When CdCoSnO4 in Imma is calculated with r2SCAN+U, the b-axis electron effective mass is 0.25 m_e, the electron effective mass along c is 0.26 m_e and the effective mass of electrons along the crystallographic a axis is 0.27 m_e.
When K3Ta2AsS11 in Cc is calculated with r²SCAN, the electron effective mass along a direction 10° from [10−1] is 0.96 m_e, the electron effective mass along a direction 13° from [101] is 3.4 m_e and the b-axis electron effective mass is 10 m_e.
We ran r2SCAN+rVV10 on the barium copper telluride BaCu₂Te₂ in Fddd and found that its effective mass of electrons along the crystallographic a axis is 0.42 m_e, its electron effective mass along c is 0.45 m_e and its b-axis electron effective mass is 0.84 m_e.
When Ba(BrO3)2·H2O in C2/c is calculated with r²SCAN, the effective electron mass at 16° to the c direction is 0.83 m_e, the effective electron mass at 16° to the a* axis is 1.5 m_e and the b-axis electron effective mass is 14 m_e.